DFT results

## thallium silver hafnium telluride TlAgHfTe3 (space group P21/m)
r²SCAN results
static relative permittivity: 28